DFT results

formula	case	theory	remark	indium-115 quadrupolar coupling C_Q [MHz]	quadrupolar asymmetry parameter ηQ
amorphous InGaZnO4	In atom (bonded to 5 O; 3.99 Å from the defect) at an O vacancy (charge 0; the missing O was bonded to 2 In and 1 Zn; nearest metals Zn at 1.7 Å, In at 1.8 Å, In at 2.2 Å, Zn at 2.7 Å and Zn at 3.1 Å)	r2SCAN meta-GGA	such values missed their lab check, which had only other elements; a learned potential made the glass	323	0.39